Computed values

| Crystal | Space group | System | Theory | Remark | Result |
|---|---|---|---|---|---|
| Sr-substituted polar orthorhombic Hf0.5Zr0.5O2 with Sr on 3.12% of cation sites and 1.56% of the O sites vacant to compensate it | - | mechanically free, single SQS configuration Zr16Hf15SrO63, uniform polarization flip, spacer layers turn polar and polar layers turn into spacers | PBEsol | the same calculation in r2SCAN+rVV10 missed its lab check; real films switch at far lower fields | intrinsic E_c from the steepest slope of the path (forward) 10.9 MV/cm; intrinsic coercive field from the maximum slope of the switching path, backward 10.1 MV/cm |
| beta-gallium oxide | C2/m, No. 12 | point defect Na_Ga, Ga_oct site, charge state -2, n_def = 1 × 10²⁰ cm⁻³, scattering by free carriers not included | HSE06 (partly with r2SCAN force constants) + T-matrix and Boltzmann transport | the same calculation in r2SCAN missed its lab check on dopants that give free carriers; the defect's scattering is probably a little low | average phonon-defect scattering rate at 1.5 THz due to force-constant changes only 1.3 ns⁻¹; average phonon-defect scattering rate at 2 THz due to force-constant changes only 5.8 ns⁻¹; average phonon-defect scattering rate at 3 THz due to force-constant changes only 47 ns⁻¹; average phonon-defect scattering rate at 4 THz due to force-constant changes only 77 ns⁻¹; average phonon-defect scattering rate at 6 THz due to force-constant changes only 82 ns⁻¹ |
| pre-reaction complex of the gas-phase insertion WOCl4 + SiCl2 → WO(SiCl3)Cl3 | - | S = 0 | PBE0-D3(BJ)//ωB97X-D3(BJ) | not checked against measurements | relative enthalpy at 298 K (vs. separated reactants) -39.6 kJ mol⁻¹ |
| cubic nickel (Ni) | Fm-3m, No. 225 | point defect F_i, ferromagnetic phase, F2 pressure of 1 bar, in the absence of compound formation | r2SCAN on rescaled RPBE geometries | not checked against measurements; this functional tends to overestimate metals' moments | log₁₀ solubility of F (F/host atomic ratio) at 100 °C -19.6; log₁₀ solubility of F (F/host atomic ratio) at 400 °C -12.8; log₁₀ solubility of F (F/host atomic ratio) at 800 °C -9.6 |